compound; method; remark; result
F-43m ZnSe(110) on P42/nmc Zn3P2(100), fit 2; r2SCAN+rVV10; -; "work of separation 1.26 J/m²; shortest distance across 2.33 Å; interface dipole 0.0962 eV"
MgAl2O4(110)/ZnSe(110); r2SCAN+rVV10; -; "work of separation 0.995 J/m²; shortest distance across 1.97 Å; interface dipole -0.957 eV"
tetragonal GeO2(100)/monoclinic Al2O3(100); r2SCAN+rVV10; -; "work of separation 0.626 J/m²; shortest distance across 1.89 Å; interface dipole 0.827 eV"
FePt(001)/MgO(100); r2SCAN+rVV10; this method failed a lab check: work of separation; work of separation 0.943 J/m²